Hf3Zr5Au8In4 (space group Amm2) by DFT-r2SCAN → mean distance from Zr to its 14 nearest neighbours 3.188 Å
Sc$_{3}$Hf$_{2}$ZrIr$_{6}$ (space group Cmmm, No. 65) by DFT-r2SCAN → mean distance from Zr to its 14 nearest neighbours 3.001 Å
ordered Hf$_{0.25}$Zr$_{0.75}$PdGe (space group Cm, No. 8) by DFT-r2SCAN → mean distance from Zr to its 14 nearest neighbours 3.050 Å, mean distance from Hf to its 14 nearest neighbours 3.041 Å